ZnInGaO4 (IGZO) (#160), As(In) center, ordered model, neutral, 1e20 defects/cm³
functional: PBEsol (partly with r²SCAN force constants) + T-matrix and Boltzmann transport
remark: the same calculation in r2SCAN missed its lab check; the real, disordered material conducts heat much less well
mean inverse phonon lifetime at 0.5 THz from defect-induced force-constant changes alone: 0.017 ns⁻¹
mean inverse phonon lifetime at 1 THz from defect-induced force-constant changes alone: 0.33 ns⁻¹
mean inverse phonon lifetime at 1.5 THz from defect-induced force-constant changes alone: 70 ns⁻¹
mean inverse phonon lifetime at 2 THz from defect-induced force-constant changes alone: 25 ns⁻¹
mean inverse phonon lifetime at 3 THz from defect-induced force-constant changes alone: 62 ns⁻¹
mean inverse phonon lifetime at 4 THz from defect-induced force-constant changes alone: 47 ns⁻¹